Calculated properties

β-Si3N4 (space group P63/m) | PBE | calculated band gap: 4.16 eV; vs measured: Si3N4 (amorphous): band gap = 5.0 eV (approximate value)